Simulation summary

Q: What does r²SCAN, from the optical spectrum give for La3AlO (Pm-3m)?
A: The intraband plasma energy ħω_p is 3.85 eV.

Q: What does HSE06 give for Ca2Sn3O8 (P63mc)?
A: The calculated band gap is 3.9 eV.

Task: estimate the r²SCAN+U result for InMnBiO₅ (Pbam, no. 55).
Answer: mass density 7.49 g/cm^3 and energy relative to competing phases 10 meV/atom

Task: estimate the r²SCAN result for praseodymium arsenate (PrAsO₄) (I4₁/amd, no. 141).
Answer: lattice thermal conductivity along the most conductive direction at 300 K (BTE, r2SCAN) 14.35 W/m-K

Task: estimate the r²SCAN result for AlSiAs (R3m, no. 160).
Answer: K0 80 GPa

Task: estimate the Boltzmann equation in r²SCAN+rVV10 result for chalcopyrite-type zinc silicon phosphide.
Answer: ratio of coherence conductivity κc to total lattice thermal conductivity κL at 300 K (BTE with the r2SCAN functional) 0.55 %, κL,max/κL,min at 300 K (r2SCAN, BTE) 1.00, lowest directional κL at 300 K (r2SCAN, phonon BTE) 28.71 W/m-K, average phonon broadening relative to mode frequency at 300 K from the BTE with the r2SCAN functional 0.63 %, average κL at 300 K (BTE, r2SCAN) 28.79 W/m-K and average lattice thermal conductivity at 300 K for a grain size of 20 nm (r2SCAN+rVV10) 3.61 W/m-K

Q: What does Eliashberg theory (on r²SCAN's linear response, with PBEsol's spin-orbit correction) give for TaSrN₂ (R3̄m, no. 166)?
A: The Sommerfeld coefficient γ (r2SCAN, SOC-corrected where applicable) is 6.60 mJ/(mol K²), the superconducting transition temperature from anisotropic Eliashberg theory in r2SCAN, including any correction for spin-orbit coupling is 13.7 K, the EPC constant λ is 1.08, the superconducting critical temperature Tc (isotropic Migdal–Eliashberg, r2SCAN, with any spin–orbit coupling correction) is 13.3 K, the r2SCAN Fermi-surface spread of the superconducting gap Δk, including any spin-orbit correction is 19 % and the clean-limit λL (r2SCAN, SOC-corrected where applicable) is 56 nm.

Q: What does optB86b-vdW give for CaAg₂C₂O₆ (R3̄, no. 148)?
A: The enthalpy of formation is -1.5 eV atom⁻¹.

Q: What does phonons alone in r²SCAN, at 300 K give for InAgTi₄ (Cmmm, no. 65)?
A: The electronic mean free path ℓ at T = 300 K from r²SCAN, with any spin–orbit coupling correction included is 6.8 nm and the phonon-limited electrical resistivity at 300 K is 34.60 uOhm cm.

Task: estimate the r²SCAN result for ThCo2Ga3 (P6/mmm).
Answer: magnetic moment 0.0 μ_B/atom

Q: What does Boltzmann equation in r²SCAN give for ZnCu₂SiTe₃S (Cm, no. 8)?
A: The ratio of coherence conductivity κc to total lattice thermal conductivity κL at 300 K (BTE with the r2SCAN functional) is 1.16 %, the κL,max/κL,min at 300 K (r2SCAN, BTE) is 1.15, the lowest directional κL at 300 K (r2SCAN, phonon BTE) is 5.59 W/m-K, the average phonon broadening relative to mode frequency at 300 K from the BTE with the r2SCAN functional is 1.71 % and the average κL at 300 K (BTE, r2SCAN) is 6.03 W/m-K.

Task: estimate the optB86b-vdW result for BiSb₂Te₄ (R3̄m, no. 166).
Answer: mass density 6.97 g/cm^3, energy relative to competing phases 57 meV/atom and density of states at the Fermi level 0.49 per eV per atom

Task: estimate the strained cells' levels (r²SCAN, without spin-orbit coupling) result for wurtzite cadmium telluride (P6₃mc, no. 186).
Answer: electron deformation potential 5.4 eV

Q: What does HSE06 give for Sr₃GeN₃ (R3̄, no. 148)?
A: The enthalpy of formation is -0.6 eV atom⁻¹.

Task: estimate the r²SCAN result for a (210) slab of vysotskite (palladium sulfide) (P4₂/m, no. 84).
Answer: surface energy γ 1.0 J m⁻²

Q: What does Boltzmann equation in r²SCAN give for ordered SnTe₀.₈₇₅Se₀.₁₂₅ (R3m, no. 160) (temperature: 300) (remark: without scattering by electrons)?
A: The average κL at 300 K (BTE, r2SCAN) is 1.25 W/m-K, the lowest directional κL at 300 K (r2SCAN, phonon BTE) is 1.13 W/m-K and the κL,max/κL,min at 300 K (r2SCAN, BTE) is 1.16.

Q: What does PBE0 give for corundum-type lutetium sulfide?
A: The calculated minimum direct energy gap is 4.59 eV, the mass density is 6.19 g/cm^3 and the energy relative to competing phases is 14 meV/atom.
Experimentally, it has a density of 6.26 g/cm³ (corundum).

Q: What does HSE06 give for ThK₅F₉ (Cmc2₁, no. 36)?
A: The calculated band gap is 8.3 eV.

Task: estimate the the Boltzmann equation for a metal (r²SCAN, scaled by Ziman's formula, with PBEsol's spin-orbit correction) result for Zr6PtSb2 (P-62m).
Answer: phonon-limited resistivity at 77 K from the Ziman formula (r2SCAN, including any spin-orbit correction) 8.30 uOhm cm

Task: estimate the r²SCAN result for Zr4CoAg (P4/mmm).
Answer: mean atomic volume 20 A^3/atom

Q: What does r²SCAN give for ordered AlSb₀.₅P₀.₅ (I4̄2d, no. 122) (remark: without LO-TO splitting)?
A: The highest phonon wavenumber at q = 0 (without LO–TO splitting) is 417 cm⁻¹.

Q: What does HSE06+D3 give for InSiS₃ (R3̄, no. 148) (temperature: 300)?
A: The phonon thermal conductivity along c at 300 K from Boltzmann transport calculations with the HSE06 hybrid functional is 2.74 W/m-K.

Q: What does r²SCAN give for Ag4TeSe5 (I4/m)?
A: The mass density is 7.24 g/cm^3, the energy relative to competing phases is 17 meV/atom, the cohesive energy is 2.72 eV atom⁻¹ and the density of states at the Fermi level is 0.45 per eV per atom.

Q: What does r²SCAN give for Mo₃Ti (Immm, no. 71)?
A: The enthalpy of formation is -0.1 eV atom⁻¹.